Computed values

Cs2NaScH6, slab cut parallel to the (110) plane, thickness ≈ 9 Å, Br substituted for the outermost H; HSEsol; electron affinity 3.19 eV
ZrSn3Se8 [P-1]; r2SCAN+rVV10; lattice constant a 3.810 Å; lattice constant b 6.650 Å; lattice constant c 12.96 Å
high-temperature barium metasilicate(001) surface, slab thickness = 6.2 Å; PET-MAD-S 1.6 (machine-learned potential); surface energy 0.52 J/m²
Zr3NbGa2C2(11-20) surface [P3m1], slab thickness = 6.5 Å; r2SCAN+D3(BJ)+SOC (remark: doubtful: it includes the strain energy of another functional's geometry); surface energy 2.35 J/m²
CaFeC, slab cut parallel to the (100) plane, slab thickness of about 12 Å, indexed in the ordered cell, Ca atoms nearest the surface replaced with Cd; PBEsol; work function 4.36 eV
Cd3Hg2ZnSbSe5 [P1], close dopant pair; HSE06; theoretical widest gap near the Fermi level 0.885 eV; theoretical gap between filled and empty levels 0.885 eV
FeGaGe(010) surface [Fddd], slab thickness = 8.5 Å; HSE12s (remark: doubtful); work function 4.01 eV
K2TiF5 [Immm], (100) surface, 9.9 Å film; PBEsol; surface energy 0.46 J/m²
HfGe3Si2N8 [C2/m], P substituting for N (next to 1 Ge, 1 Hf and 2 Si), 1 in 16; LDA (remark: doubtful: it includes the strain energy of another functional's geometry); substitution energy 3.85 eV
Ag2ZrCl6(0001) surface [R-3], slab thickness = 17.5 Å; TASK; electron affinity 3.98 eV
Al3P2Sb [P-4m2], neutral vacancy on the Al sublattice (V_Al) (site 4 of 4), 48 atoms/cell; LDA; theoretical gap between filled and empty levels 0.000 eV
tribarium tungstate (Ba3WO6) [R-3]; PBEsol; mean electron effective mass 1.01 electron masses
InAl2P2Sb [I-4m2], (100) surface, 4.1 Å film; sX-LDA; theoretical band gap 1.70 eV
Sr3Ta2O8 [R-3m], neutral vacancy on the Sr sublattice (V_Sr) (4-fold site), 52-atom simulation cell, with respect to the elemental phases; PBEsol (remark: doubtful: the cell's symmetry or starting geometry may have kept it from a lower structure); formation energy 8.95 eV
4H-SiC [P63mc], neutral Co interstitial, 72-atom cell; r2SCAN; net spin moment of the cell 1 μB; largest spin moment on one atom 0.706 μB
Rb2AuCl(10-10) surface [R-3m], slab thickness = 8.1 Å; optB88-vdW; ionization potential 3.44 eV